r2SCAN+rVV10 gives wurtzite AlN with 16.7% B on the cation sublattice ((0001) film, -3% biaxial strain, one Al40B8N48 SQS) (remark: not checked against measurements; linear only in small strains) a √(C_33^D/ρ) of 10.98 km s⁻¹. HSE06 gives wurtzite Ga0.75Sc0.25N with 4.17% Lu on the cation sublattice (fully relaxed, single Ga34Sc12Lu2N48 SQS) (remark: not checked against measurements) a √(C_33^D/ρ) of 7.04 km s⁻¹. r2SCAN+rVV10 gives wurtzite ZnO with 25% Be on the cation sublattice ((0001) film, -3% biaxial strain, one Zn36Be12O48 SQS) (remark: not checked against measurements) a √(C_33^D/ρ) of 7.15 km s⁻¹. LDA predicts that wurtzite AlN with Mg on 16.7% of the cation sites and Zr on 16.7% of the cation sites ((0001) film at +2% biaxial strain, one quasi-random Al32Mg8Zr8N48 cell) (remark: not checked against measurements) has a √(C_33^D/ρ) of 8.17 km s⁻¹. PBEsol predicts that B4 Al0.67Sc0.33N with 2.08% P occupancy of the anion site (fully relaxed, single Al32Sc16PN47 SQS) has a √(C_33^D/ρ) of 8.50 km s⁻¹. r2SCAN predicts that wurtzite Al0.75Sc0.25N with La on 16.7% of the cation sites ((0001) film at +1% biaxial strain, one quasi-random Al28Sc12La8N48 cell) (remark: not checked against measurements) has a √(C_33^D/ρ) of 7.52 km s⁻¹. LDA predicts that wurtzite AlN with Hf on 6.25% of the cation sites and compensating vacancies on 2.08% of the cation sites ((0001) film at +1% biaxial strain, one quasi-random Al44Hf3N48 cell) (remark: not checked against measurements) has a √(C_33^D/ρ) of 9.15 km s⁻¹. HSE06 predicts that wurtzite Al0.83Sc0.17N with 16.7% Lu on the cation sublattice (fully relaxed, single Al32Sc8Lu8N48 SQS) has a √(C_33^D/ρ) of 7.48 km s⁻¹. r2SCAN+rVV10 gives wurtzite GaN with 33.3% Y on the cation sublattice ((0001) film, +1% biaxial strain, one Ga32Y16N48 SQS) (remark: not checked against measurements) a √(C_33^D/ρ) of 6.51 km s⁻¹. PBEsol predicts that wurtzite-type AlN with La substituting 8.33% of the cations in c-axis-oriented columns (Al44La4N48 cell at its equilibrium lattice parameters) has a √(C_33^D/ρ) of 9.99 km s⁻¹. PBEsol gives Mg-Si co-doped wurtzite AlN with 25% Mg and 25% Si on the cation sites (fully relaxed, single Al24Mg12Si12N48 SQS) a √(C_33^D/ρ) of 10.30 km s⁻¹. r2SCAN gives Mg-Ge co-doped wurtzite GaN with 8.33% Mg and 8.33% Ge on the cation sites (fully relaxed, single Ga40Mg4Ge4N48 SQS) (remark: not checked against measurements) a √(C_33^D/ρ) of 8.04 km s⁻¹. r2SCAN+rVV10 predicts that wurtzite GaN with 8.33% Zn on the cation sublattice and 8.33% O on the anion sublattice (fully relaxed, single Ga44Zn4N44O4 SQS) (remark: not checked against measurements) has a √(C_33^D/ρ) of 7.99 km s⁻¹. HSE06 gives wurtzite AlN with Sb on 16.7% of the cation sites (stress-free, one quasi-random Al40Sb8N48 cell) a √(C_33^D/ρ) of 8.99 km s⁻¹. HSE06 predicts that wurtzite Ga0.75Sc0.25N with B on 2.08% of the cation sites (stress-free, one quasi-random Ga35Sc12BN48 cell) (remark: not checked against measurements) has a √(C_33^D/ρ) of 7.41 km s⁻¹. LDA gives wurtzite Al0.67Sc0.33N with 16.7% La on the cation sublattice ((0001) film, +2% biaxial strain, one Al24Sc16La8N48 SQS) (remark: not checked against measurements) a √(C_33^D/ρ) of 7.05 km s⁻¹. LDA gives wurtzite AlN with 16.7% La on the cation sublattice ((0001) film, 0% biaxial strain, one Al40La8N48 SQS) (remark: not checked against measurements) a √(C_33^D/ρ) of 8.58 km s⁻¹. r2SCAN gives Mg-Ti co-doped wurtzite AlN with 8.33% Mg and 8.33% Ti on the cation sites ((0001) film, -3% biaxial strain, one Al40Mg4Ti4N48 SQS) (remark: not checked against measurements) a √(C_33^D/ρ) of 10.95 km s⁻¹. r2SCAN predicts that Zn-Ti co-doped wurtzite GaN with 8.33% Zn and 8.33% Ti on the cation sites ((0001) film, -2% biaxial strain, one Ga40Zn4Ti4N48 SQS) (remark: not checked against measurements) has a √(C_33^D/ρ) of 8.11 km s⁻¹. r2SCAN+rVV10 predicts that wurtzite GaN with Y on 16.7% of the cation sites ((0001) film at -3% biaxial strain, one quasi-random Ga40Y8N48 cell) (remark: not checked against measurements) has a √(C_33^D/ρ) of 7.53 km s⁻¹. PBEsol gives wurtzite ZnO with Na on 8.33% of the cation sites and In on 8.33% of the cation sites (stress-free, one quasi-random Zn40Na4In4O48 cell) (remark: not checked against measurements; the gap is narrow, which makes responses unsure) a √(C_33^D/ρ) of 5.84 km s⁻¹. HSE06 gives Li-In co-doped wurtzite ZnO with 16.7% Li and 16.7% In on the cation sites (fully relaxed, single Zn32Li8In8O48 SQS) (remark: not checked against measurements) a √(C_33^D/ρ) of 5.15 km s⁻¹. LDA predicts that Zn-Si co-doped wurtzite AlN with 8.33% Zn and 8.33% Si on the cation sites ((0001) film, +2% biaxial strain, one Al40Zn4Si4N48 SQS) (remark: not checked against measurements) has a √(C_33^D/ρ) of 10.03 km s⁻¹. PBEsol gives wurtzite ZnS with 25% Cd on the cation sublattice (fully relaxed, single Zn36Cd12S48 SQS) (remark: not checked against measurements) a √(C_33^D/ρ) of 5.47 km s⁻¹.